Relaxed structures from a DFT study of Hf on Ge's site at the Lomer edge dislocation in Ge (Fd-3m)

They can include metastable forms and reference structures, such as a clean host or a free molecule. Learned potentials proposed many of the starting structures, and made any amorphous part.

The defect in the dipole's cell (Ge559Hf, charge -2), relaxed in r2SCAN:
560
Lattice="19.962 -20.1924 -2.0262 19.9653 20.1924 1.9898 0 0 16.0607" pbc="T T T"
Ge 20.045 -18.035 -0.018
Ge 22.148 -16.585 -0.02
Ge 18.163 -16.548 -0.016
Ge 20.494 -12.266 -0.017
Ge 24.508 -12.269 -0.022
Ge 16.588 -12.207 -0.014
Ge 12.648 -12.093 -0.013
Ge 14.656 -10.768 -0.014
Ge 18.564 -10.786 -0.016
Ge 22.506 -10.817 -0.019
Ge 26.575 -10.845 -0.025
Ge 8.648 -6.764 -0.008
Ge 12.648 -6.765 -0.012
Ge 16.533 -6.598 -0.014
Ge 20.425 -6.471 -0.017
Ge 24.452 -6.442 -0.022
Ge 28.57 -6.318 -0.026
Ge 32.665 -6.324 -0.031
Ge 10.648 -5.469 -0.01
Ge 6.781 -5.256 -0.007
Ge 14.517 -5.259 -0.012
Ge 18.378 -5.05 -0.015
Ge 22.372 -5.008 -0.02
Ge 34.812 -4.96 -0.034
Ge 26.428 -4.95 -0.023
Ge 30.625 -4.796 -0.028
Ge 9.408 -1.299 -0.009
Ge 11.906 -1.302 -0.01
Ge 5.629 -0.818 -0.005
Ge 15.696 -0.813 -0.014
Ge 27.866 -0.774 -0.025
Ge 1.601 -0.745 -0.001
Ge 19.791 -0.699 -0.018
Ge 37.496 -0.698 -0.037
Ge 33.393 -0.58 -0.031
Ge 24.162 -0.369 -0.021
Ge 24.17 -2.013 1.912
Ge 28.772 2.518 1.949
Ge 19.678 -19.439 1.989
Ge 22.339 -15.153 1.988
Ge 18.357 -15.13 1.991
Ge 20.396 -13.694 1.989
Ge 24.428 -13.733 1.985
Ge 16.517 -13.581 1.993
Ge 10.641 -9.426 1.995
Ge 14.663 -9.423 1.993
Ge 18.571 -9.387 1.991
Ge 22.512 -9.362 1.987
Ge 26.578 -9.345 1.983
Ge 30.61 -9.342 1.981
Ge 8.63 -8.097 1.999
Ge 12.657 -8.101 1.994
Ge 16.592 -7.975 1.992
Ge 20.506 -7.907 1.987
Ge 24.516 -7.913 1.983
Ge 28.592 -7.831 1.982
Ge 10.653 -4.166 1.998
Ge 6.871 -3.892 1.999
Ge 14.438 -3.894 1.995
Ge 18.212 -3.623 1.985
Ge 22.238 -3.526 1.955
Ge 26.302 -3.502 1.999
Ge 34.956 -3.5 1.976
Ge 30.653 -3.291 2.005
Ge 8.879 -2.591 1.997
Ge 12.429 -2.594 1.998
Ge 5.183 -2.214 2.002
Ge 16.127 -2.214 1.993
Ge 20.096 -2.132 1.978
Ge 28.332 -2.052 2.011
Ge 37.144 -2.111 1.971
Ge 32.984 -1.984 1.985
Ge 8.27 1.974 2.001
Ge 13.019 1.971 1.994
Ge 4.102 2.115 2.008
Ge 17.18 2.115 1.987
Ge 21.177 2.163 1.971
Ge 36.05 2.218 1.975
Ge 32.352 2.604 1.99
Ge 10.642 3.241 1.997
Ge 6.297 3.5 2.003
Ge 14.985 3.499 1.992
Ge 19.082 3.616 1.991
Ge 22.97 3.744 2.041
Ge 26.737 3.847 1.975
Ge 34.367 3.904 1.978
Ge 30.538 4.136 1.956
Ge 8.622 7.825 2.001
Ge 12.665 7.823 1.996
Ge 16.738 7.924 1.993
Ge 20.741 7.944 1.99
Ge 24.657 7.988 1.983
Ge 28.581 8.102 1.979
Ge 10.644 9.333 1.998
Ge 14.672 9.346 1.996
Ge 18.732 9.385 1.99
Ge 22.682 9.408 1.986
Ge 26.582 9.433 1.983
Ge 30.599 9.425 1.978
Ge 24.732 13.594 1.984
Ge 16.82 13.74 1.993
Ge 20.851 13.703 1.987
Ge 22.888 15.139 1.985
Ge 18.909 15.16 1.99
Ge 24.908 2.228 2.069
Ge 20.052 -18.035 3.997
Ge 22.153 -16.584 3.995
Ge 18.174 -16.547 4
Ge 20.495 -12.265 3.997
Ge 24.507 -12.269 3.993
Ge 16.588 -12.208 4.001
Ge 12.646 -12.101 3.995
Ge 14.653 -10.773 3.997
Ge 18.564 -10.786 3.998
Ge 22.506 -10.816 3.994
Ge 26.575 -10.847 3.989
Ge 8.648 -6.765 4.007
Ge 12.646 -6.769 4.004
Ge 16.532 -6.599 3.999
Ge 20.428 -6.462 3.982
Ge 24.44 -6.451 3.992
Ge 28.57 -6.323 3.995
Ge 32.67 -6.331 3.995
Ge 10.648 -5.469 4.005
Ge 6.783 -5.256 4.007
Ge 14.515 -5.261 4.002
Ge 18.376 -5.047 3.993
Ge 22.375 -4.99 3.966
Ge 26.417 -4.97 3.994
Ge 34.812 -4.958 3.983
Ge 30.63 -4.809 4.003
Ge 9.402 -1.302 4.006
Ge 11.897 -1.304 4.005
Ge 5.628 -0.818 4.01
Ge 15.669 -0.819 4
Ge 1.599 -0.745 4.014
Ge 19.703 -0.74 3.992
Ge 23.73 -0.707 3.983
Ge 37.492 -0.695 3.978
Ge 27.826 -0.589 3.977
Ge 33.387 -0.559 3.987
Ge 7.859 0.559 4.008
Ge 13.436 0.559 4.002
Ge 3.752 0.701 4.015
Ge 17.543 0.703 3.995
Ge 21.582 0.764 3.985
Ge 25.586 0.836 4.025
Ge 35.615 0.823 3.984
Ge 29.343 1.286 3.993
Ge 31.839 1.3 3.989
Ge 10.643 4.775 4.006
Ge 6.437 4.96 4.011
Ge 14.847 4.958 4.001
Ge 18.9 5.046 4
Ge 22.84 5.126 4.039
Ge 26.726 5.243 3.99
Ge 34.468 5.266 3.986
Ge 30.582 5.446 3.972
Ge 8.594 6.31 4.008
Ge 12.69 6.309 4.003
Ge 16.811 6.46 4.001
Ge 20.812 6.54 4.014
Ge 24.723 6.614 3.989
Ge 28.592 6.758 3.978
Ge 32.585 6.752 3.975
Ge 14.678 10.844 4.004
Ge 18.739 10.834 3.999
Ge 22.688 10.804 3.993
Ge 26.588 10.775 3.99
Ge 24.662 12.222 3.992
Ge 16.738 12.279 4.001
Ge 20.753 12.278 3.995
Ge 12.67 12.359 4.006
Ge 19.097 16.592 3.998
Ge 23.075 16.556 3.994
Ge 21.196 18.042 3.996
Ge 19.681 -19.439 6.004
Ge 22.34 -15.152 6.004
Ge 18.361 -15.128 6.007
Ge 20.399 -13.692 6.005
Ge 24.429 -13.733 6
Ge 16.52 -13.58 6.01
Ge 10.639 -9.435 6.013
Ge 14.659 -9.43 6.008
Ge 18.572 -9.383 6.001
Ge 22.507 -9.365 6.002
Ge 26.576 -9.347 5.998
Ge 30.61 -9.346 5.997
Ge 8.633 -8.098 6.015
Ge 12.654 -8.106 6.011
Ge 16.588 -7.978 6.006
Ge 20.507 -7.9 5.994
Ge 24.509 -7.919 5.999
Ge 28.59 -7.836 5.999
Ge 10.647 -4.167 6.013
Ge 6.867 -3.893 6.015
Ge 14.429 -3.897 6.011
Ge 18.189 -3.636 6.005
Ge 22.168 -3.598 6
Ge 26.268 -3.509 6
Ge 34.949 -3.497 5.99
Ge 30.612 -3.255 5.996
Ge 8.873 -2.592 6.013
Ge 12.422 -2.595 6.012
Ge 5.181 -2.214 6.017
Ge 16.113 -2.216 6.008
Ge 20.066 -2.146 6.001
Ge 24.08 -2.108 6
Ge 37.14 -2.109 5.985
Ge 28.235 -1.983 5.997
Ge 32.975 -1.974 5.993
Ge 8.271 1.974 6.016
Ge 13.019 1.972 6.01
Ge 4.105 2.115 6.023
Ge 17.184 2.115 6.003
Ge 21.194 2.156 5.999
Ge 25.135 2.226 6.021
Ge 36.067 2.22 5.991
Ge 28.825 2.59 5.998
Ge 32.375 2.596 5.993
Ge 10.643 3.241 6.013
Ge 6.298 3.5 6.018
Ge 14.988 3.499 6.009
Ge 19.094 3.611 6.006
Ge 23.058 3.658 6.007
Ge 26.822 3.897 6.008
Ge 34.382 3.9 5.993
Ge 30.596 4.165 5.995
Ge 8.622 7.824 6.015
Ge 12.666 7.822 6.012
Ge 16.74 7.924 6.008
Ge 20.738 7.955 6.016
Ge 24.666 7.988 5.999
Ge 28.585 8.097 5.99
Ge 10.645 9.331 6.013
Ge 14.674 9.344 6.011
Ge 18.729 9.391 6.011
Ge 22.688 9.407 5.999
Ge 26.588 9.434 5.999
Ge 30.601 9.422 5.989
Ge 24.733 13.594 5.999
Ge 16.82 13.742 6.008
Ge 20.852 13.703 6.003
Ge 22.889 15.139 6.001
Ge 18.909 15.161 6.005
Ge 20.052 -18.035 8.012
Ge 22.153 -16.584 8.01
Ge 18.174 -16.546 8.014
Ge 20.493 -12.265 8.015
Ge 24.506 -12.269 8.009
Ge 16.592 -12.201 8.016
Ge 12.647 -12.099 8.027
Ge 14.655 -10.77 8.022
Ge 18.569 -10.777 8.015
Ge 22.503 -10.816 8.012
Ge 26.573 -10.847 8.006
Ge 8.646 -6.765 8.023
Ge 12.643 -6.77 8.018
Ge 16.525 -6.604 8.016
Ge 20.408 -6.487 8.013
Ge 24.436 -6.458 8.008
Ge 28.562 -6.32 8.005
Ge 32.658 -6.321 7.999
Ge 10.646 -5.47 8.021
Ge 6.78 -5.256 8.023
Ge 14.511 -5.262 8.018
Ge 18.368 -5.055 8.014
Ge 22.35 -5.031 8.01
Ge 26.406 -4.965 8.007
Ge 34.806 -4.956 7.997
Ge 30.61 -4.789 8.002
Ge 9.4 -1.303 8.022
Ge 11.895 -1.305 8.02
Ge 5.628 -0.818 8.026
Ge 15.664 -0.82 8.016
Ge 1.601 -0.745 8.03
Ge 19.694 -0.747 8.012
Ge 23.725 -0.699 8.011
Ge 37.495 -0.695 7.993
Ge 27.822 -0.568 8.005
Ge 33.391 -0.559 8
Ge 7.859 0.56 8.023
Ge 13.433 0.559 8.018
Ge 3.753 0.701 8.03
Ge 17.539 0.701 8.012
Ge 21.572 0.756 8.011
Ge 25.594 0.821 8.008
Ge 35.62 0.824 7.998
Ge 29.358 1.297 8.003
Ge 31.852 1.306 8.002
Ge 10.644 4.775 8.021
Ge 6.438 4.96 8.027
Ge 14.849 4.959 8.015
Ge 18.906 5.042 8.013
Ge 22.877 5.075 8.009
Ge 26.739 5.278 8.005
Ge 34.471 5.265 8.001
Ge 30.602 5.472 8.003
Ge 8.594 6.31 8.023
Ge 12.692 6.308 8.018
Ge 16.816 6.459 8.015
Ge 20.839 6.512 8.01
Ge 24.723 6.616 8.007
Ge 28.607 6.776 8.005
Ge 32.601 6.769 8.001
Ge 14.68 10.84 8.021
Ge 18.734 10.843 8.012
Ge 22.693 10.802 8.008
Ge 26.592 10.776 8.006
Ge 24.665 12.222 8.007
Ge 16.734 12.284 8.016
Ge 20.756 12.276 8.01
Ge 12.672 12.352 8.024
Ge 19.093 16.593 8.013
Ge 23.073 16.556 8.009
Ge 21.194 18.044 8.011
Ge 19.678 -19.439 10.019
Ge 22.338 -15.153 10.019
Ge 18.357 -15.129 10.024
Ge 20.396 -13.693 10.022
Ge 24.428 -13.733 10.016
Ge 16.519 -13.577 10.023
Ge 10.641 -9.425 10.031
Ge 14.664 -9.422 10.027
Ge 18.573 -9.382 10.029
Ge 22.508 -9.365 10.021
Ge 26.576 -9.347 10.014
Ge 30.61 -9.345 10.007
Ge 8.629 -8.097 10.031
Ge 12.657 -8.1 10.029
Ge 16.592 -7.973 10.027
Ge 20.508 -7.9 10.033
Ge 24.51 -7.918 10.019
Ge 28.59 -7.836 10.01
Ge 10.647 -4.167 10.029
Ge 6.867 -3.893 10.031
Ge 14.429 -3.897 10.026
Ge 18.188 -3.636 10.023
Ge 22.168 -3.599 10.02
Ge 26.268 -3.509 10.015
Ge 34.948 -3.497 10.005
Ge 30.613 -3.256 10.008
Ge 8.873 -2.591 10.03
Ge 12.422 -2.595 10.028
Ge 5.18 -2.214 10.033
Ge 16.113 -2.216 10.024
Ge 20.066 -2.146 10.023
Ge 24.08 -2.109 10.021
Ge 37.141 -2.11 10
Ge 28.236 -1.983 10.013
Ge 32.974 -1.975 10.006
Ge 8.272 1.974 10.032
Ge 13.019 1.971 10.026
Ge 4.106 2.115 10.038
Ge 17.185 2.114 10.021
Ge 21.194 2.156 10.022
Ge 25.136 2.226 9.995
Ge 36.068 2.221 10.006
Ge 28.825 2.589 10.01
Ge 32.375 2.595 10.011
Ge 10.643 3.241 10.029
Ge 6.299 3.5 10.034
Ge 14.989 3.499 10.023
Ge 19.094 3.611 10.021
Ge 23.058 3.657 10.011
Ge 26.822 3.897 10.002
Ge 34.382 3.9 10.009
Ge 30.596 4.164 10.011
Ge 8.621 7.823 10.031
Ge 12.666 7.82 10.026
Ge 16.741 7.922 10.021
Ge 20.738 7.954 10.004
Ge 24.667 7.988 10.015
Ge 28.585 8.097 10.02
Ge 10.645 9.328 10.028
Ge 14.676 9.34 10.025
Ge 18.729 9.391 10.012
Ge 22.688 9.407 10.017
Ge 26.589 9.434 10.013
Ge 30.602 9.423 10.017
Ge 24.732 13.594 10.014
Ge 16.815 13.744 10.024
Ge 20.85 13.704 10.017
Ge 22.887 15.139 10.016
Ge 18.906 15.161 10.02
Ge 20.045 -18.035 12.027
Ge 22.148 -16.585 12.025
Ge 18.163 -16.548 12.03
Ge 20.494 -12.265 12.03
Ge 24.507 -12.269 12.025
Ge 16.588 -12.206 12.033
Ge 12.647 -12.093 12.035
Ge 14.656 -10.768 12.034
Ge 18.564 -10.785 12.033
Ge 22.506 -10.816 12.029
Ge 26.574 -10.847 12.022
Ge 8.647 -6.764 12.038
Ge 12.648 -6.765 12.035
Ge 16.534 -6.596 12.036
Ge 20.429 -6.461 12.043
Ge 24.441 -6.45 12.025
Ge 28.571 -6.323 12.014
Ge 32.67 -6.332 12.005
Ge 10.648 -5.469 12.037
Ge 6.782 -5.255 12.039
Ge 14.517 -5.258 12.035
Ge 18.378 -5.045 12.037
Ge 26.419 -4.97 12.021
Ge 34.813 -4.961 12.009
Ge 30.631 -4.809 12.002
Ge 9.402 -1.302 12.037
Ge 11.897 -1.304 12.036
Ge 5.628 -0.818 12.041
Ge 15.669 -0.819 12.032
Ge 1.599 -0.745 12.045
Ge 19.703 -0.741 12.033
Ge 23.73 -0.708 12.038
Ge 37.493 -0.695 12.008
Ge 27.826 -0.589 12.033
Ge 33.388 -0.559 12.013
Ge 7.859 0.559 12.039
Ge 13.436 0.559 12.034
Ge 3.752 0.701 12.045
Ge 17.544 0.703 12.03
Ge 21.581 0.763 12.037
Ge 25.586 0.834 11.99
Ge 35.615 0.823 12.011
Ge 29.344 1.286 12.014
Ge 31.839 1.3 12.015
Ge 10.643 4.774 12.037
Ge 6.436 4.96 12.042
Ge 14.847 4.957 12.031
Ge 18.9 5.045 12.026
Ge 22.839 5.126 11.977
Ge 26.726 5.242 12.021
Ge 34.469 5.268 12.014
Ge 30.582 5.447 12.033
Ge 8.593 6.309 12.039
Ge 12.691 6.307 12.034
Ge 16.812 6.459 12.029
Ge 20.812 6.54 12.007
Ge 24.723 6.614 12.024
Ge 28.592 6.757 12.031
Ge 32.586 6.753 12.027
Ge 14.679 10.84 12.029
Ge 18.739 10.833 12.025
Ge 22.688 10.805 12.023
Ge 26.588 10.775 12.022
Ge 24.662 12.222 12.022
Ge 16.737 12.278 12.028
Ge 20.753 12.278 12.024
Ge 12.672 12.353 12.028
Ge 19.094 16.592 12.029
Ge 23.073 16.556 12.024
Ge 21.194 18.043 12.026
Ge 22.376 -4.99 12.055
Ge 24.906 2.226 13.946
Ge 19.679 -19.44 14.035
Ge 22.337 -15.153 14.034
Ge 18.355 -15.131 14.038
Ge 20.395 -13.694 14.036
Ge 24.427 -13.734 14.031
Ge 16.515 -13.582 14.039
Ge 10.641 -9.425 14.044
Ge 14.663 -9.422 14.04
Ge 18.571 -9.386 14.039
Ge 22.512 -9.362 14.036
Ge 26.579 -9.345 14.028
Ge 30.61 -9.343 14.024
Ge 8.629 -8.097 14.045
Ge 12.657 -8.1 14.042
Ge 16.592 -7.975 14.04
Ge 20.506 -7.906 14.04
Ge 24.516 -7.913 14.035
Ge 28.593 -7.831 14.027
Ge 10.653 -4.165 14.044
Ge 6.871 -3.891 14.047
Ge 14.44 -3.892 14.043
Ge 18.214 -3.622 14.044
Ge 26.303 -3.502 14.016
Ge 34.958 -3.502 14.018
Ge 30.654 -3.291 14
Ge 8.879 -2.59 14.046
Ge 12.429 -2.594 14.043
Ge 5.183 -2.214 14.048
Ge 16.129 -2.213 14.04
Ge 20.097 -2.132 14.047
Ge 28.333 -2.051 14.001
Ge 37.144 -2.111 14.014
Ge 32.985 -1.985 14.014
Ge 8.269 1.974 14.047
Ge 13.018 1.971 14.042
Ge 17.179 2.115 14.038
Ge 36.05 2.218 14.021
Ge 32.354 2.605 14.013
Ge 10.642 3.24 14.044
Ge 6.296 3.5 14.049
Ge 14.985 3.499 14.04
Ge 19.081 3.615 14.036
Ge 22.969 3.744 13.976
Ge 26.737 3.844 14.036
Ge 34.368 3.905 14.021
Ge 30.539 4.137 14.049
Ge 8.622 7.824 14.046
Ge 12.665 7.822 14.041
Ge 16.738 7.923 14.036
Ge 20.741 7.944 14.029
Ge 24.657 7.989 14.03
Ge 28.581 8.102 14.031
Ge 10.645 9.331 14.043
Ge 14.673 9.344 14.039
Ge 18.732 9.385 14.033
Ge 22.682 9.408 14.03
Ge 26.582 9.433 14.029
Ge 30.599 9.425 14.028
Ge 24.732 13.595 14.03
Ge 16.821 13.739 14.037
Ge 20.851 13.703 14.033
Ge 22.888 15.139 14.031
Ge 18.909 15.16 14.035
Ge 22.239 -3.527 14.066
Ge 24.172 -2.014 14.109
Ge 4.102 2.115 14.053
Ge 21.176 2.162 14.051
Ge 28.773 2.518 14.058
Ge 13.449 0.559 16.048
Ge 17.581 0.706 16.043
Ge 21.723 0.775 16.041
Ge 35.616 0.818 16.028
Ge 29.391 1.14 16.035
Ge 31.9 1.318 16.031
Hf 26.24 1.422 16.037
Ge 14.845 4.96 16.046
Ge 18.894 5.046 16.043
Ge 22.851 5.091 16.038
Ge 26.712 5.25 16.035
Ge 34.464 5.265 16.03
Ge 30.584 5.469 16.033
Ge 12.689 6.31 16.049
Ge 16.809 6.464 16.045
Ge 20.822 6.523 16.041
Ge 24.708 6.615 16.037
Ge 28.584 6.763 16.035
Ge 32.592 6.763 16.031
Ge 14.678 10.843 16.047
Ge 18.739 10.832 16.042
Ge 22.688 10.803 16.039
Ge 26.588 10.775 16.036
Ge 24.661 12.222 16.037
Ge 16.738 12.278 16.045
Ge 20.753 12.276 16.04
Ge 12.67 12.358 16.047
Ge 19.097 16.592 16.044
Ge 23.075 16.556 16.039
Ge 21.196 18.043 16.041
Ge 7.86 0.559 16.054
Ge 3.753 0.701 16.06
Ge 10.642 4.775 16.051
Ge 6.436 4.96 16.057
Ge 8.593 6.311 16.054
